Calculated properties

At the optB86b-vdW level, trigonal silicon dicarbide (P-3m1, No. 164) ((0001) biaxial strain, ε = -0.5%) shows a cell volume per atom of 9.1 Å^3/atom.

According to r2SCAN, tetragonal Ti5Se4 (I4/m, No. 87) ((001) biaxial strain, ε = -0.75%) has a cell volume per atom of 18.0 Å^3/atom.

According to SevenNet-l3i5 (machine-learned potential), rhombohedral Ru4GeSi3 (R3, No. 146) has a cell volume per atom of 13.7 Å^3/atom.

According to rev-vdW-DF2, trigonal W2S3Te (P3m1, No. 156) has a cell volume per atom of 19.6 Å^3/atom.